Simulation summary

Crystal; Case; Method; Remark; Result
clean anatase TiO₂(101); F atom (bonded to C, and to Ti of the surface) of intact adsorbed hexafluoroacetylacetone (enol), coverage = 0.86/nm2; r2SCAN on r2SCAN+rVV10 geometries; at best metastable, as a reacted form is lower; "initial-state Bader charge of F (no core hole) -0.67 e; Q_Bader of F (final state, incl. core-hole charge) 0.04 e; ΔN_Bader of the adsorbate (core-hole state minus ground state, overestimates charge transfer) 0.13"
β-phase Si₃N₄(0001) with F and NH densities of 6.0 and 6.0 per nm²; "surface F atom (bonded to Al of the adsorbate; accepting an H bond from N; 1.5 Å above the adsorbate-free surface's top heavy atom) beside reacted AlEt3 (split into C4H10AlF (with F from the slab, on F) and C2H5 (on Si)), coverage = 0.67/nm2"; r2SCAN on r2SCAN+rVV10 geometries; other products may be lower; "initial-state Bader charge of F (no core hole) -0.86 e; Q_Bader of F (final state, incl. core-hole charge) -0.02 e"
fluorinated m-HfO₂(1̄11) slab with 18.3 F atoms per nm² of surface; "surface F atom (bonded to Hf; 0.5 Å below the adsorbate-free surface's top heavy atom) beside intact adsorbed dicobalt hexacarbonyl tert-butylacetylene, coverage = 0.76/nm2"; r2SCAN on r2SCAN+rVV10 geometries; "the surface is metastable, as it has a lower form; a bond of the surface opens"; initial-state Bader charge of F (no core hole) -0.68 e
am-Al₂O₃ with a surface F concentration of 7.2 at./nm²; "surface F atom (bonded to 2 Al; 0.1 Å above the adsorbate-free surface's top heavy atom) beside reacted CF2 (split into CF (on Al and O) and F (on Al)), coverage = 0.90/nm2"; r2SCAN on r2SCAN+rVV10 geometries; "one small patch, and a learned potential made the glass; the surface is metastable, as it has a lower form; other products may be lower"; "initial-state Bader charge of F (no core hole) -0.87 e; Q_Bader of F (final state, incl. core-hole charge) -0.03 e"
bare GaAs(110); "F atom (bonded to Ga of the surface; one of 2 alike) of reacted SF6 (split into F3S (with no bond to the surface) and 3 × F (on Ga)), coverage 0.74 per nm²"; r2SCAN on r2SCAN+rVV10 geometries; other products may be lower; "initial-state Bader charge of F (no core hole) -0.71 e; Q_Bader of F (final state, incl. core-hole charge) -0.03 e; ΔN_Bader of the adsorbate (core-hole state minus ground state, overestimates charge transfer) 0.23; max–min spread in initial-state F 1s chemical shifts among like atoms 0.06 eV"